Calculated properties

r2SCAN+SOC predicts that La2AgAuGa4 (Amm2) has an electronic density of states near the Fermi level (within about 0.4 eV) of 0.358 states/eV per atom.
GGA-PBEsol gives Sr_{La} in trigonal Cs2LaLuS4 (P-3m1) (1 in every 4 substituted) a ΔE_sub of 2.44 eV.
SOGGA gives AuCu3-type NpPd3 an electronic density of states near the Fermi level (within about 0.4 eV) of 1.846 states/eV per atom and a maximum atom-resolved spin moment of 3.340 μB. Experiment gives it an ordered moment of 2 μB (AuCu3 type, for Np, neutron diffraction or Mössbauer).
r²SCAN predicts that neutral v_{Cr} (8-fold site) in tetragonal Cr8Ru (I4/mmm) (periodic cell with 27 atoms) has an electronic density of states near the Fermi level (within about 0.4 eV) of 0.847 states/eV per atom.
HISS gives orthorhombic In4Ga4As3Sb5 (Pmm2) a calculated maximum bandgap in the neighbourhood of the Fermi energy of 0.416 eV and a calculated HOMO-LUMO gap of 0.416 eV.
LDA predicts that neutral Fe_{Co} (next to 2 Co, 2 Fe, 2 Mn and 6 Ni) in monoclinic MnFe2Co3Ni6 (P2/m) (relative to the pure elements, supercell of 24 atoms) (remark: doubtful: it includes the strain energy of another functional's geometry) has a formation energy E_f of 0.13 eV.
MACE-MPA-0 (machine-learned potential) gives a two-dimensional structure of hexagonal PbO (P6_3mc) (1-layer slab) (remark: doubtful: it includes the strain energy of another functional's geometry) an E_form of -1.19 eV/atom.
GGA-PBEsol predicts that Ca2LaPt2 (I4/mmm) has an electronic density of states near the Fermi level (within about 0.4 eV) of 0.619 states/eV per atom.
r2SCAN+D3(BJ)-ATM gives hexagonal KLuO2 (P6_3/mmc) an E_form of -3.07 eV/atom.
PBEsol+U gives neutral v_{Cd} in tetragonal MgCdZn2O4 (P-42m) (periodic cell with 32 atoms) a total spin moment per cell of 2 μB and a maximum atom-resolved spin moment of 0.295 μB.
HSE12 gives Te_{Se} in perovskite CuSeO3 (with 12.5% tellurium) a calculated HOMO-LUMO gap of 3.800 eV, a total spin moment per cell of 8 μB and a maximum atom-resolved spin moment of 0.783 μB.
r²SCAN gives the (100) surface plane of tetragonal CdZn2SSe2 (I-4m2) (film thickness 10.0 Å) an E_surf of 0.41 J/m².
r2SCAN+SOC predicts that the (11-20) surface plane of hexagonal AuGa (P6_3/mmc) (film thickness 3.8 Å) has a work function of 4.86 eV.
GGA-PBEsol gives the (10-10) surface of Tl2ZrF6 (P-3m1) (5.3 Å film) a CBM depth below vacuum of 2.04 eV.
GGA-PBEsol predicts that the (101) surface of Zr5RuCo4 (P4/mmm) (9.3 Å film) has a calculated E_gap of 0.00 eV.
GGA-PBEsol predicts that Hf2InN (R3m) has a mean atomic volume of 16.4 Å³ per atom.
GGA-PBEsol predicts that trigonal BeCdZnTe3 (P3m1) (remark: doubtful) has a static k value of 10.9.
MS1 predicts that neutral Se_{Sb} (site 1 of 2) in triclinic K2Sb2SeTe3 (P1) (relative to the pure elements, supercell of 32 atoms) (remark: doubtful: it includes the strain energy of another functional's geometry) has a formation energy E_f of 1.12 eV.
r²SCAN predicts that the (110) surface of MnRhTe (F-43m) (4.3 Å film) (remark: doubtful: it includes the strain energy of another functional's geometry) has an E_surf of 0.95 J/m².
EAM (force field) predicts that trigonal CoAl5 (P-3m1) has a mean atomic volume of 15.7 Å³ per atom.
HSE06 predicts that rhombohedral Ga3Al4N7 (R3m) has a calculated maximum bandgap in the neighbourhood of the Fermi energy of 4.158 eV and a calculated HOMO-LUMO gap of 4.158 eV.
GAM gives orthorhombic Ca2CdSbBi (Cmc2_1) a calculated HOMO-LUMO gap of 0.000 eV.
GGA-PBEsol gives monoclinic Ca2Bi2O4IBr (Pm) a direction-averaged hole mass mh (harmonic mean) of 1.734 m0 and a ΔE_mix vs. Cmcm CaBiO2I and Cmcm CaBiO2Br of 3.456 meV/atom.
r²SCAN gives monoclinic Sc4AsS2 (P2_1/m) an electronic density of states near the Fermi level (within about 0.4 eV) of 0.553 states/eV per atom.
MACE-MPA-0 (machine-learned potential) gives tetragonal CrCo4Ga3 (P4/mmm) a shear modulus (VRH average) of 68.26 GPa, an E_Hill of 180.7 GPa, an elastic stiffness constant C11 of 210.4 GPa, an elastic stiffness constant C12 of 142.1 GPa, an elastic stiffness constant C13 of 152.9 GPa and an elastic stiffness constant C33 of 217.6 GPa.
HSE03 gives the (001) surface plane of orthorhombic TiTaB3 (Cmcm) (film thickness 7.7 Å) a calculated E_gap of 0.00 eV.
rMS-RPBEl gives the (110) surface of BaSrCdPBi (Cmc21) (13.3 Å film) a calculated Eg (direct) of 0.684 eV.
PET-OMAD-S (machine-learned potential) gives the (010) surface plane of monoclinic Y6AsSe5 (C2/m) (film thickness 18.1 Å) an E_surf of 0.87 J/m².
r²SCAN gives Bi substituting for Sb (site 1 of 3) in In5GaP3Sb3 (P3m1) (1 in 9) a ΔE_sub of 0.49 eV.
HSE06 gives Sn_{Si} in cubic LaRhSi (P2_13) (1 in every 8 substituted) (remark: doubtful: it includes the strain energy of another functional's geometry) a ΔE_sub of 0.79 eV.
LDA gives neutral Zr_{Hf} in monoclinic HfZrS2Se2 (P2_1/m) (relative to the pure elements, supercell of 24 atoms) (remark: doubtful: it includes the strain energy of another functional's geometry) a formation energy E_f of -0.01 eV.
r²SCAN predicts that orthorhombic GaAl5GeBN8 (Fmm2) (two solute atoms far from each other) (remark: doubtful) has a pair interaction energy (negative = attractive) of -0.974 eV.